Computed values

compound	symmetry	functional	volume [Å³ per atom]
HgPb₂S₂Te	P3m1, #156	PET-OMAD-S (machine-learned potential)	30.1